r2SCAN gives Ti₂SbTe (P-3m1) a formation energy per atom of -0.65 eV per atom.